Within HSE06 hybrid DFT, the Al1 Cu4 Y5 (110) surface [P4/mmm, #123] (9.7 Å thick) is found to have a calculated band-gap energy of 0.00 eV.
the Ti1 W2 (001) surface [I4/mmm, #139] (19.0 Å thick) was studied in HSE06 hybrid DFT, where its calculated band-gap energy equals 0.00 eV.
The (100) surface of Ba2Sr6Ca [C2/m] (12.6 Å film) was studied in r2SCAN+SOC, where its calculated band-gap energy equals 0.00 eV.
Within DFT (PBEsol), the Nb2 W1 (001) surface [I4/mmm, #139] (14.6 Å thick) is found to have a calculated band-gap energy of 0.00 eV.
the Eu1 Fe2 Si2 (101) surface [I4/mmm, #139] (3.6 Å thick) was studied in HSE06 hybrid DFT, where its calculated band-gap energy equals 0.00 eV.
Within M05-2X, Cu2 Hg1 S2 Se2 Si1 [P1, #1] is found to have a calculated band-gap energy of 3.88 eV.
Ta4NbMo5 [P4/mmm] was studied in HSEsol, where its calculated band-gap energy equals 0.00 eV.
Within HSE12s, a slab cut parallel to the (100) plane of As1 Ba2 Mg1 Sb1 (~10 Å thick, indexed on the ordered crystal's axes) is found to have a calculated band-gap energy of 1.19 eV.
the Co1 Fe1 Ga1 (100) surface [I4mm, #107] (7.1 Å thick) was studied in HSE12s, where its calculated band-gap energy equals 0.00 eV.
Ag1 Lu1 Te2 [P3̄m1, #164] was studied in HSE12s, where its calculated band-gap energy equals 1.37 eV.
the La1 O1 Sn1 (100) surface [P4/nmm, #129] (8.1 Å thick) was studied in HSEsol, where its calculated band-gap energy equals 0.00 eV.
the Cd2 Mg1 O3 (100) surface [Cmc2₁, #36] (15.8 Å thick) was studied in HSE06 hybrid DFT, where its calculated band-gap energy equals 2.35 eV.
the Br4 In1 K3 (100) surface [I4/mmm, #139] (9.8 Å thick) was studied in HSE03, where its calculated band-gap energy equals 3.28 eV.
Within HSE06 hybrid DFT, Mn3 Nb2 Ta1 [P4/mmm, #123] is found to have a calculated band-gap energy of 0.00 eV.
Within HSE06 hybrid DFT, the Al2 O6 Pb1 Ti1 (001) surface [C2/c, #15] (11.1 Å thick) is found to have a calculated band-gap energy of 3.98 eV.
Within r2SCAN meta-GGA, the Ca1 In2 Ni2 (001) surface [C2/m, #12] (9.7 Å thick) is found to have a calculated band-gap energy of 0.00 eV.
the D022 MoNi₃ (100) surface (7.1 Å thick) was studied in DFT (PBEsol), where its calculated band-gap energy equals 0.00 eV.
Ge2 Nb1 Sb2 V1 [P4mm, #99] was studied in LAK, where its calculated band-gap energy equals 0.00 eV.
the Co2 Ga4 Ir1 Ni1 (101̄0) surface [R3̄m, #166] (3.6 Å thick) was studied in HSE06 hybrid DFT, where its calculated band-gap energy equals 0.00 eV.
Within vdW-DF-C09, Ag3 La1 Zn2 [P6₃/mmc, #194] is found to have a calculated band-gap energy of 0.00 eV.
Within DFT-LDA, the Ba1 In2 Te4 (101) surface [P4/nbm, #125] (10.9 Å thick) is found to have a calculated band-gap energy of 1.00 eV.
The (110) surface of Cs2RuCl6 [Fm-3m] (14.3 Å film) was studied in HSE06 hybrid DFT, where its calculated band-gap energy equals 1.53 eV.
Within r2SCAN+D3(BJ)+SOC, BaGa2Ge2 [Cmcm] is found to have a calculated band-gap energy of 0.00 eV.
Within HSE03, Pd3 Te1 [I4̄, #82] is found to have a calculated band-gap energy of 0.00 eV. Measurements on Pd3 Te1 (phase not stated) find a band gap of 0 eV (a metal, no gap).
The (10-10) surface of Hf6GaSb2 [P-62m] (6.5 Å film) was studied in DFT (PBEsol), where its calculated band-gap energy equals 0.00 eV.
Within HSE06 hybrid DFT, the As2 Ga1 Ni7 (100) surface [I4/mmm, #139] (5.4 Å thick) is found to have a calculated band-gap energy of 0.00 eV.
Within HSE06 hybrid DFT, Cu3 Ga3 Rh1 [P6₃/m, #176] is found to have a calculated band-gap energy of 0.00 eV.
the Pd3 Rh2 (101̄1) surface [R3̄m, #166] (9.4 Å thick) was studied in HSE06 hybrid DFT, where its calculated band-gap energy equals 0.00 eV.
Within SCAN+rVV10, Ga1 Hg1 I1 Te1 [P3m1, #156] is found to have a calculated band-gap energy of 1.04 eV.
A slab cut parallel to the (110) plane of Ba1 In1 O5 Ta1 (roughly 11 angstroms thick, using the ordered phase's crystallographic axes, outermost barium atoms replaced by lead) was studied in HISS, where its calculated band-gap energy equals 4.86 eV.
Within HSE03, the (010) surface of Nb2Sn3 [Cmce] (10.1 Å film) is found to have a calculated band-gap energy of 0.00 eV.
Within GW (G₀W₀@r2SCAN), the S4 Sn1 Zr1 (100) surface [P2₁, #4] (6.2 Å thick) is found to have a calculated band-gap energy of 3.36 eV.